## La2CoGe (R3m)
PET-OMat-S (machine-learned potential) results
minimum optical phonon frequency ω_min at the Γ point (imaginary modes negative): 58.51 cm-1

## corundum V2O3, (11-20) in-plane biaxial strain of +1%
DFT (r2SCAN) results
net magnetic moment μ: 0.8 Bohr magnetons per atom

## MnMoF6 (R-3)
PET-OMat-S (machine-learned potential) results
V/N: 16 Å^3/atom

## W2MoSi (Ama2)
PET-MAD-S 1.6 (machine-learned potential) results
E_f: -0.1 eV per atom

## La2Rh2Ag (P2/m), (001) in-plane biaxial strain of +1.2%
hybrid DFT (HSE06) results
V/N: 24 Å^3/atom

## TiNb2Ga (P42/mmc)
r²SCAN+D3(BJ)-ATM+SOC results
E_f: -0.3 eV per atom

## Y3PdZn2 (P-3m1)
DFT (PBEsol) results
bulk modulus: 78 GPa

## Ir3PtSn8 (Pm-3m)
MS1 results
E_f: -0.4 eV per atom

## Ca3N2 (P-3m1), (10-10) in-plane biaxial strain of -1.2%
GW (G₀W₀@r²SCAN) results
theoretical energy gap: 2.7 eV
lab value: unstrained Ca3N2 (α, anti-bixbyite, Ia-3): band gap = 1.55 eV

## Sr2ScSbO6 (Fm-3m)
r²SCAN+D3(BJ) results
conduction-band effective mass: 0.57 m0

## FeScF6 (R-3), lattice parameters set to FeAuF6 values
DFT (LDA) results
largest atomic spin magnetic moment: 4.138 Bohr magnetons

## SrCa3Ag6In2 (R3m)
PET-MAD-S 1.6 (machine-learned potential) results
bulk modulus: 48 GPa

## Ti3SnO8 (C222)
DFT (r2SCAN) results
isotropic average of the lattice thermal conductivity tensor at 300 K: 8.069 W/(m·K)
direction-averaged lattice contribution to the thermal conductivity at 300 K with every element isotopically pure: 8.111 W/(m·K)

## CaCd2PdPt (Cmcm), lattice parameters set to CaMg2PdPt values
DFT (r2SCAN) results
theoretical energy gap: 0.0 eV

## Y5SbP4 (Immm)
DFT (LDA) results
density of states N(E) averaged over approximately E_F ± 0.2 eV: 0.133 states/eV per atom

## PoGa2S4 (I4/m)
DFT (r2SCAN) results
minimum optical phonon frequency ω_min at the Γ point (imaginary modes negative): 94.30 cm-1
mean electronic dielectric constant ε_∞: 6.594
orientationally averaged refractive index in the long-wavelength limit: 2.568
linear birefringence (e-ray index minus o-ray index): -0.357